* Si–Si bond cleavage in Si(OH)3-Si(SiH3)2GeH3 (SiGe cluster model) by H2O in aqueous solution, associative reaction in pure water with 3 more waters included explicitly, alternative to the lowest route found: ωB97M-V/C-PCM//B3LYP-D4 (remark: this method missed its lab check) effective activation Gibbs energy at 25 °C (maximum rise above the lowest preceding minimum, reactants included) 84.2 kJ mol⁻¹
* Ge-Ge bond cleavage in GeH2(GeH3)-GeH3 (a cluster model of germanium) by OH⁻ in aqueous solution, adduct-free direct pathway, 1 M etchant, 2 added explicit waters: LC-ωPBE-D3(BJ)/SMD//B3LYP-D4 (remark: this method missed its lab check; ωB97M-V's barriers for Ge and SiGe are far above those from measured etch rates) effective activation Gibbs energy at 25 °C (maximum rise above the lowest preceding minimum, reactants included) 104.0 kJ mol⁻¹, common logarithm of the transition-state theory (TST) rate per bond per second in 1 molar etchant at 25 °C -5.4
* aqueous cleavage of the Si-O bond of Si(OH)3-OB(OH)3⁻ (a cluster model of borosilicate glass) by HF2⁻ with NH4⁺, reactants plus 3 explicit H2O, preformed etchant complex conc. 1 M, associative mechanism: PBE0-D3(BJ)/SMD//B3LYP-D4 (remark: this method missed its lab check) effective activation Gibbs energy at 25 °C (maximum rise above the lowest preceding minimum, reactants included) 49.4 kJ mol⁻¹, log₁₀(k_TST/s⁻¹) per bond (25 °C, [preassociated etchant] = 1 M) 4.1
* aqueous cleavage of the Si-O bond of Si(OH)3-OPO(OH)2 (a cluster model of phosphosilicate glass) by HF with H3PO4, reactants plus 3 explicit H2O, preformed etchant complex conc. 1 M, associative mechanism: r2SCAN-D4/SMD//B3LYP-D4 (remark: this method missed its lab check) effective activation Gibbs energy at 25 °C (maximum rise above the lowest preceding minimum, reactants included) 38.0 kJ mol⁻¹, log₁₀(k_TST/s⁻¹) per bond (25 °C, [preassociated etchant] = 1 M) 6.1
* wet-etch step in which HF, with H3O⁺ present, breaks the Si-Si bond of Si(OH)F-Si on an edge of a ten-atom silicon cluster terminated by H (cluster model of the (100) Si face), in aqueous solution, reactants plus 3 explicit H2O, preformed etchant complex conc. 1 M, associative mechanism: ωB97M-V/SMD//B3LYP-D4 (remark: this method missed its lab check) effective activation Gibbs energy at 25 °C (maximum rise above the lowest preceding minimum, reactants included) 81.7 kJ mol⁻¹, log₁₀(k_TST/s⁻¹) per bond (25 °C, [preassociated etchant] = 1 M) -1.5
* oxidation of the germanium model compound Ge(OH)F2–GeH3 at its Ge–Ge bond with AcOOH in water, 3 more waters included explicitly, 1 mol dm⁻³ etchant, oxidation proceeds stepwise: r2SCAN-D4/SMD//B3LYP-D4 (remark: this method missed its lab check; B3LYP-D4 and ωB97M-V disagree, so the saddle may be misplaced; ωB97M-V's barriers for Ge and SiGe are far above those from measured etch rates) effective activation Gibbs energy at 25 °C (maximum rise above the lowest preceding minimum, reactants included) 55.2 kJ mol⁻¹, common logarithm of the transition-state theory (TST) rate per bond per second in 1 molar etchant at 25 °C 3.1
* the aqueous oxidation of the Si-Si bond of SiH2(SiH3)-SiH3 (a cluster model of silicon) by HO2⁻, 1 further explicit water, etchant at 1 mol/L, multistep oxidation: DLPNO-CCSD(T)/CBS//B3LYP-D4 plus ωB97M-V/SMD solvation (remark: this method missed its lab check; with so few waters the barrier may be far off) effective activation Gibbs energy at 25 °C (maximum rise above the lowest preceding minimum, reactants included) 31.6 kJ mol⁻¹, common logarithm of the transition-state theory (TST) rate per bond per second in 1 molar etchant at 25 °C 7.3
* Si–H bond cleavage in the silicon cluster model SiH(SiH3)2-H by OH⁻ in aqueous solution, 2 additional explicit water molecules, 1 M etchant, associative mechanism: LC-ωPBE-D3(BJ)/SMD//B3LYP-D4 (remark: this method missed its lab check; rough, as its top isn't a saddle) effective activation Gibbs energy at 25 °C (maximum rise above the lowest preceding minimum, reactants included) 58.3 kJ mol⁻¹, common logarithm of the transition-state theory (TST) rate per bond per second in 1 molar etchant at 25 °C 2.6